Q: What does r2SCAN give for AgS in C2/m?
A: The cell volume per atom is 19.5 Å^3/atom.

Task: estimate the r2SCAN result for Y3Co2Ga in No. 123.
Answer: cell volume per atom 20.8 Å^3/atom

Q: What does rVV10 give for orthorhombic silicon disulfide (-3% uniaxial deformation along [100])?
A: The lowest q = 0 optical phonon frequency ν_opt (minus sign if imaginary) is 89.21 1/cm.

Task: estimate the PET-OMat-S (machine-learned potential) result for InGaAl4P2As4 in No. 8 (lattice fixed to that of InGaAl4P2Sb4).
Answer: lowest q = 0 optical phonon frequency ν_opt (minus sign if imaginary) 71.44 1/cm

Q: What does PBEsol give for RbCsNa2SeS in No. 44?
A: The me* is 0.25 m₀.

Q: What does PBEsol give for BeAg2TiS4 in No. 121 (-1% uniaxial deformation along [100])?
A: The energy difference ΔE with respect to the unstrained lattice is 0.209 meV/atom and the stress along the uniaxial loading direction (positive for tension) is -0.340 GPa.

Task: estimate the LC-ωPBE result for Al6P3AsSb2 in P3m1 (+1% uniaxial strain along [0001], other dimensions held).
Answer: computed minimum direct band gap 5.417 eV

Q: What does PBEsol give for K2HgSe in Fm-3m?
A: The elastic modulus C44 is 14.67 GPa, the νH is 0.254, the isotropic aggregate VP is 2.733 km/s, the transverse wave speed cT in a polycrystalline solid is 1.569 km/s and the Debye temperature ΘD from the average sound velocity is 167.2 K.

Q: What does HSE06 give for ordered Ba0.8Ca0.2Se in No. 166 (lattice fixed to that of Ba4CaTe5) (remark: without LO-TO splitting)?
A: The highest phonon wavenumber at q = 0 (without LO–TO splitting) is 178 1/cm.

Task: estimate the PBEsol+D3 result for In3Bi2 in No. 164 (lattice fixed to that of In3Sb2).
Answer: N(E) within ~0.2 eV of EF 0.397 states/eV per atom

Task: estimate the PET-OMAD-S+D3(BJ) (machine-learned potential) result for SrMg2N2 in P-3m1.
Answer: cell volume per atom 13.8 Å^3/atom

Q: What does r2SCAN give for lanthanum scandate in No. 11 (remark: without LO-TO splitting)?
A: The highest phonon wavenumber at q = 0 (without LO–TO splitting) is 608 1/cm.

Task: estimate the PBEsol+D3(BJ) result for AlPSiSe in No. 156 (remark: doubtful: the gap is so narrow that the bands may be crossed or inverted).
Answer: computed minimum direct band gap 1.611 eV

Task: estimate the PBEsol result for rock salt quicklime in No. 225.
Answer: ω_max(Γ) of the simulation cell 386.1 1/cm

Q: What does DD-PBE0 give for wurtzite magnesium sulfide?
A: The computed band-gap energy is 5.18 eV.

Task: estimate the r2SCAN result for YRu2P2 in I4/mmm.
Answer: N(E) within ~0.2 eV of EF 0.351 states/eV per atom